Simulation summary

PET-OMat-S (machine-learned potential) gives Mn5Ga3 in #193 a ΔEf of -0.03 eV/atom.

r²SCAN gives scheelite-type NaO4I in #88 (remark: doubtful: it includes the strain energy of another functional's geometry) a ΔEf of -0.79 eV/atom. In experiments on NaO4I (I41/a), the formation enthalpy is -429.3 kJ/mol (298.15 K).

PBE+D3 gives Hg2SnF6 in #162 (remark: doubtful: it includes the strain energy of another functional's geometry) a ΔEf of -1.71 eV/atom.

r²SCAN+D4 gives In4SeS3 in #1 (remark: doubtful: it includes the strain energy of another functional's geometry) a ΔEf of -0.71 eV/atom.

PBE+SOC predicts that V2SiGe3 in #38 (remark: doubtful: it includes the strain energy of another functional's geometry) has a ΔEf of -0.18 eV/atom.

PBE+D3(BJ) gives Sc3SbTe6 in #160 a ΔEf of -0.91 eV/atom.

r²SCAN+D4 predicts that Mg2Cu5 in #139 (remark: doubtful: it includes the strain energy of another functional's geometry) has a ΔEf of 0.01 eV/atom.

DFT-LDA predicts that RuRh in R-3m (remark: doubtful: it includes the strain energy of another functional's geometry) has a ΔEf of 0.09 eV/atom.

r²SCAN predicts that NiIrCl6 in #5 (remark: doubtful: it includes the strain energy of another functional's geometry) has a ΔEf of -0.78 eV/atom.

WC predicts that Al3AsSb2 in #119 has a ΔEf of -0.22 eV/atom.

PET-OMat-S (machine-learned potential) gives CaZrMn4Si4 in C2/m a ΔEf of -0.53 eV/atom.

LAK gives PbTaCSn in #25 (remark: doubtful: it includes the strain energy of another functional's geometry) a ΔEf of 0.57 eV/atom.

SevenNet-0 (machine-learned potential) predicts that YGaAl2O6 in Pm has a ΔEf of -2.74 eV/atom.

GGA-PBEsol gives InGe in F-43m a ΔEf of 0.31 eV/atom.

MACE-MPA-0 (machine-learned potential) gives Sr2Ge2As3Cl3 in Cm (remark: doubtful: it relaxed to a cell whose proportions differ from the given one's by over 8%) a ΔEf of -1.01 eV/atom.

GGA-PBEsol predicts that Ge2GaSbTe5 in #8 (remark: doubtful: this method may have relaxed the cell to another structure than the given one) has a ΔEf of -0.08 eV/atom.

MACE-MPA-0+D3(BJ) (machine-learned potential) gives HfPtS4 in P2/m a ΔEf of -0.97 eV/atom.

GGA-PBE gives NdCo9Ga4 in I4/mcm a ΔEf of -0.23 eV/atom.

vdW-DF gives ZrReS4 in #187 a ΔEf of -1.07 eV/atom.

r²SCAN predicts that IrRhAl2 in #123 (remark: doubtful: it includes the strain energy of another functional's geometry) has a ΔEf of -1.08 eV/atom.

PET-OMat-S (machine-learned potential) predicts that ZrSiC2 in P3m1 has a ΔEf of -0.06 eV/atom.

MACE-MPA-0 (machine-learned potential) gives Cd2HfZrO6 in #123 a ΔEf of -2.33 eV/atom.

GGA-PBEsol predicts that LaSrBi in Imm2 has a ΔEf of -0.68 eV/atom.

PET-OMat-S (machine-learned potential) gives Ge2SSe in #123 a ΔEf of -0.19 eV/atom.